| Compound | Space group | Theory | Remark | Net moment [μB/atom] |
|---|---|---|---|---|
| ScHf7Os8 | P4/mmm | r2SCAN | - | 0.00 |
| TiWN2 | P-6m2 | r2SCAN | - | 0.00 |
| cubic OsSiTi₆ | #200 | r2SCAN | - | 0.50 |
| Cs2Ag2Cu2TaVTe8 | P1 | r2SCAN+rVV10 | - | 0.00 |
| orthorhombic CaDy₂N₆Ta₂W | #20 | r2SCAN | 4f moments left out | 0.00 |
| orthorhombic As₂Ga₃GeSb | #44 | r2SCAN | - | 0.00 |
| Na2CdBr4 | Cmmm | r2SCAN+rVV10 | - | 0.00 |
| tetragonal AsSbSn | #129 | r2SCAN | - | 0.00 |
| monoclinic CdMg₂Sb₆Sr₃Zn₃ | #10 | r2SCAN | - | 0.00 |
| tetragonal Fe₃Se | #129 | r2SCAN | the magnetic order is undecided | 2.06 |
| Ga2Se5 | C2/m | r2SCAN+rVV10 | - | 0.00 |
| tetragonal Co₃N₁₁Ti₁₅ | #123 | r2SCAN | the magnetic order is undecided | 0.11 |